Calculated properties

formula, space group, system, theory, minimum optical phonon frequency ω_min at the Γ point (imaginary modes negative) [cm^-1]
InMn4NiSe8, F-43m, -, PET-OMat-S (machine-learned potential), 70.20
tetragonal CaTiO3, I4/mcm, +1.5% uniaxial strain along [110], PBEsol, -132.6
Mg3MnN2O, "P4/mmm, tetragonal", -, PBEsol, 190.4
SrPbCl6, "R-3m, rhombohedral", -, rVV10, -46.54